Relaxed structures from a DFT study of a recoiling O atom in MgO (Fm-3m); bonded to 6 Mg, 184-atom cell at 0 K, 33° from pointing at a bonded neighbour, on a line that passes 1.1 Å from the Mg atom 1.8 Å ahead

They can include metastable forms, forms that only their symmetry keeps from distorting, and reference structures, such as a clean host or a free molecule. Many lattices were held, and may come from another functional. Learned potentials proposed many of the starting structures, and made any amorphous part.

A supercell after a recoil (92 Mg and 92 O atoms), relaxed in r2SCAN:
184
Lattice="-10.4877 4.1951 6.2926 2.0975 2.0975 12.5853 0 12.5853 4.1951" pbc="T T T"
O -2.008 2.143 2.136
Mg 0.065 2.134 2.127
O 0.079 4.248 2.132
O -4.102 2.135 4.232
Mg -2.02 2.134 4.235
O 0.046 2.14 4.245
Mg -4.096 4.24 4.231
O -2.01 4.242 4.229
Mg 0.06 4.263 4.245
O -4.091 6.339 4.236
Mg -2.008 6.353 4.235
O 0.074 6.364 4.231
O -2.006 8.445 4.237
Mg 0.079 8.446 4.244
O 0.092 10.534 4.235
O -2.005 2.135 6.336
Mg -10.391 4.24 6.33
O -8.296 4.225 6.319
Mg -6.188 4.197 6.308
O -4.087 4.222 6.314
Mg -1.992 4.232 6.329
O 0.085 4.245 6.347
Mg -8.302 6.319 6.321
O -6.181 6.326 6.298
Mg -4.062 6.323 6.315
O -1.98 6.34 6.316
Mg 0.111 6.339 6.329
Mg -6.2 8.428 6.341
O -4.099 8.435 6.335
Mg -1.996 8.44 6.331
O 0.1 8.442 6.339
Mg -4.098 10.532 6.33
O -2.002 10.533 6.332
Mg 0.095 10.534 6.337
O -4.097 12.631 6.337
Mg -2.011 12.632 6.33
O 0.096 12.624 6.333
Mg 0.072 2.139 6.368
Mg -6.146 6.322 8.295
Mg -8.26 4.223 8.421
O -6.175 4.152 8.354
Mg -4.08 4.219 8.413
O -1.987 4.229 8.431
Mg 0.089 4.23 8.444
O -4.015 6.329 8.358
Mg -1.98 6.336 8.413
O 0.101 6.34 8.44
O -6.192 8.43 8.443
Mg -4.09 8.426 8.433
O -1.991 8.44 8.437
Mg 0.103 8.439 8.441
Mg -10.396 10.546 8.424
O -8.296 10.546 8.427
Mg -6.205 10.547 8.412
O -4.099 10.528 8.429
Mg -1.992 10.525 8.425
O 0.104 10.53 8.437
Mg -8.297 12.64 8.438
O -6.198 12.628 8.425
Mg -4.088 12.624 8.426
O -1.999 12.622 8.425
Mg 0.107 12.613 8.425
Mg -6.203 14.71 8.436
O 0.076 2.132 8.458
Mg -8.31 8.453 8.454
O -5.773 5.926 10.142
Mg -6.178 4.088 10.526
O -4.018 4.153 10.525
Mg -1.98 4.204 10.54
O 0.098 4.232 10.54
Mg -3.933 6.318 10.519
O -1.957 6.338 10.536
Mg 0.108 6.339 10.536
O -4.105 8.428 10.53
O 0.098 8.44 10.538
O -8.377 8.525 10.544
Mg -1.998 8.453 10.538
Mg -6.203 8.594 10.538
Mg -4.089 10.54 10.513
O -2.003 10.53 10.529
Mg 0.094 10.53 10.544
Mg -8.326 10.569 10.527
O -6.198 10.575 10.526
O -8.303 12.636 10.531
Mg -6.196 12.621 10.52
O -4.093 12.625 10.519
Mg -1.994 12.628 10.52
O 0.092 12.623 10.529
Mg -8.315 14.712 10.535
O -6.201 14.697 10.508
Mg -4.098 14.717 10.526
Mg -8.448 6.367 10.55
O -6.603 6.758 10.929
Mg -4.096 4.24 12.612
O -1.994 4.243 12.637
Mg 0.09 4.246 12.629
O -4.107 6.34 12.62
Mg -1.994 6.347 12.638
O 0.099 6.34 12.628
Mg -4.12 8.446 12.637
O -2.009 8.434 12.63
Mg 0.097 8.432 12.622
O -4.099 10.538 12.629
Mg -2.02 10.524 12.636
O 0.089 10.528 12.631
O -8.295 10.553 12.644
Mg -8.281 12.626 12.638
O -6.192 12.629 12.63
Mg -4.096 12.629 12.62
O -2.001 12.619 12.627
Mg 0.088 12.614 12.635
O -8.291 14.717 12.632
Mg -6.188 14.703 12.589
O -4.09 14.703 12.618
Mg -2.004 14.72 12.634
O -8.37 6.347 12.71
Mg -8.295 8.453 12.655
O -6.201 8.517 12.714
Mg -6.194 10.558 12.673
Mg -6.218 6.356 12.766
O -4.098 4.244 14.723
Mg -2 4.245 14.735
Mg -4.08 6.333 14.726
O -1.997 6.341 14.724
Mg 0.093 6.347 14.712
O -4.091 8.434 14.738
Mg -1.987 8.438 14.731
O 0.095 8.441 14.719
Mg -4.098 10.528 14.741
O -1.999 10.529 14.733
Mg 0.094 10.537 14.727
O -8.291 12.626 14.74
Mg -6.188 12.624 14.737
O -4.09 12.618 14.729
Mg -1.987 12.614 14.725
O 0.103 12.621 14.726
Mg -8.292 14.701 14.735
O -6.191 14.683 14.731
Mg -4.069 14.688 14.729
O -1.981 14.697 14.735
Mg 0.094 14.71 14.728
O -8.277 16.828 14.728
Mg -8.327 6.34 14.76
O -6.198 6.34 14.761
O -8.304 8.441 14.754
Mg -6.2 8.461 14.76
Mg -8.303 10.527 14.751
O -6.196 10.55 14.761
O -8.295 6.334 16.829
Mg -6.19 6.335 16.818
O -4.093 6.33 16.817
Mg -8.301 8.429 16.831
O -6.195 8.436 16.833
Mg -4.088 8.439 16.825
O -8.294 10.533 16.837
Mg -6.198 10.535 16.842
O -4.092 10.532 16.832
Mg -1.993 10.538 16.84
Mg -8.29 12.636 16.833
O -6.19 12.629 16.835
Mg -4.081 12.623 16.823
O -1.994 12.628 16.827
Mg 0.099 12.632 16.812
O -8.29 14.729 16.827
Mg -6.187 14.708 16.84
O -4.092 14.717 16.831
Mg -1.987 14.723 16.831
O 0.099 14.727 16.824
Mg -8.292 16.841 16.82
O -6.196 16.833 16.817
O -8.3 8.432 18.916
Mg -8.292 10.534 18.917
O -6.194 10.532 18.926
O -8.291 12.633 18.918
Mg -6.19 12.633 18.916
O -4.096 12.629 18.921
Mg -8.295 14.724 18.922
O -6.193 14.731 18.923
Mg -4.093 14.735 18.924
O -8.295 16.82 18.926
Mg -6.2 16.82 18.933
O -8.296 14.732 21.016
Mg -8.29 16.822 21.006
O -6.198 16.821 21.018
